Calculations on ZnAl<sub>6</sub>SiN<sub>8</sub> (space group No. 6) ((010) in-plane biaxial strain of +1.5%, no out-of-plane cell relaxation) with r2SCAN meta-GGA yield a computed energy gap of 3.72 eV.

Calculations on RbMgBi (space group P4/nmm) (on the lattice of KMgBi) with DFT (PBEsol) yield a computed energy gap of 0.54 eV.

Calculations on YGaN<sub>2</sub> (space group No. 166) with GW (G0W0@PBE) yield a computed energy gap of 2.26 eV.

Calculations on Rh<sub>2</sub>S<sub>3</sub> (space group No. 167) (at a pressure of 1.5 GPa) with r2SCAN meta-GGA yield a computed energy gap of 0.64 eV. When Rh2S3 (orthorhombic, Pbcn) at ambient pressure is measured, the band gap is 0.8 eV (thermal gap).